Computed values

formula & case & theory & remark & ¹⁷O quadrupolar coupling constant C_Q [MHz] \\
\hline
a-InGaZnO4 (cooling rate 3 K/ps) & O atom (bonded to 2 In and 1 Ga; 3.42 Å from the defect) at an O vacancy (charge 0; the missing O was bonded to 1 In and 2 Ga; nearest metals Ga at 1.5 Å, Ga at 1.7 Å, In at 2.4 Å, In at 3.2 Å and Ga at 3.6 Å) & LAK on r²SCAN geometries & such values missed their lab check; a learned potential made the glass & -3.62 \\